First-principles data

Formula; Symmetry; System; Functional; Result
ordered Sn0.125Ge0.75Si0.125; Amm2; neutral vacant Ge site (site 3 of 4), calculated in a cell of 32 atoms; GFN1-xTB (tight binding); calculated HOMO-LUMO gap 0.000 eV
AlInSc2N4; P4/mmm; (110) slab, 8.9 Å thick film; DFT (PBEsol); valence band maximum below the vacuum level 3.92 eV
NiCaCN; P4/nmm; N-site B, substitution level 1/8; DFT (PBEsol); DOS within ~0.4 eV of EF 0.341 states/eV per atom
CoI3; R-3; freestanding sheet, 2 monolayers; r2SCAN+rVV10; energy of cleavage 0.26 J/m^2